DFT results

compound; symmetry; system; theory; remark; total energy with respect to the C2/m configuration with 71% unlike-atom pairs [meV/atom]
YScInN3; C2/m; C2/m order with 57% unlike pairs; LDA (VWN); doubtful: it includes the strain energy of another functional's geometry; -14.10